- tetragonal CuO (space group No. 131): DFT (LDA) density of states within about 0.4 eV of the Fermi level 0.561 states/eV per atom
- trigonal TiTa2AlC2 (space group No. 156): WC density of states within about 0.4 eV of the Fermi level 0.334 states/eV per atom
- trigonal CaZn2AsBi (space group No. 156): DFT-PBE density of states within about 0.4 eV of the Fermi level 0.098 states/eV per atom
- rhombohedral In4GaSb5 (space group No. 160), Te-on-Sb substitution (Te_Sb) (site 1 of 5), 20% Te doping: LAK (remark: doubtful) density of states within about 0.4 eV of the Fermi level 0.266 states/eV per atom
- tetragonal CoNi2S4 (space group No. 141): r²SCAN+rVV10 density of states within about 0.4 eV of the Fermi level 0.506 states/eV per atom
- cubic Ni3RuSi8 (space group No. 221), neutral Ni vacancy (V_Ni), periodic cell with 24 atoms: rSCAN density of states within about 0.4 eV of the Fermi level 0.233 states/eV per atom
- rhombohedral SiSn (space group No. 160): DFT-PBEsol density of states within about 0.4 eV of the Fermi level 0.132 states/eV per atom
- ZrTaC2 (space group Pmm2), neutral Ta-on-Zr antisite (site 1 of 3), 24-atom cell: DFT-PBEsol density of states within about 0.4 eV of the Fermi level 0.285 states/eV per atom
- Sn6C5Ge (space group P3m1), As substituting for C (site 5 of 5), 1 in 15: r²SCAN+rVV10 density of states within about 0.4 eV of the Fermi level 0.209 states/eV per atom
- trigonal In3NPAs (space group No. 156), neutral P antisite on the N site (P_N), periodic cell with 24 atoms: DFT-r2SCAN density of states within about 0.4 eV of the Fermi level 0.076 states/eV per atom
- tetragonal InBi (space group No. 129), Pb-on-In substitution (Pb_In), 1 in every 16 substituted: rev-vdW-DF2 density of states within about 0.4 eV of the Fermi level 0.394 states/eV per atom
- orthorhombic FeCo2Pt (space group No. 47), neutral Co vacancy (V_Co), periodic cell with 32 atoms: DFT-PBEsol density of states within about 0.4 eV of the Fermi level 1.126 states/eV per atom, spin polarisation near the Fermi level -45.28 %, net spin moment of the cell 49.48 μB, largest spin moment on one atom 2.743 μB
- B2 LiMg (space group No. 221): DFT-r2SCAN density of states within about 0.4 eV of the Fermi level 0.384 states/eV per atom
- orthorhombic Zr3TiGe4Si4 (space group No. 21): DFT-PBEsol density of states within about 0.4 eV of the Fermi level 0.340 states/eV per atom, energy of mixing from TiGeSi and ZrGeSi in the F222 structure 14.20 meV/atom
- hexagonal TiMoTe4 (space group No. 187), +1.5% biaxial strain in the (0001) plane: r²SCAN+rVV10 density of states within about 0.4 eV of the Fermi level 0.294 states/eV per atom
- monoclinic HfZr7C8 (space group No. 12): DFT-PBEsol density of states within about 0.4 eV of the Fermi level 0.161 states/eV per atom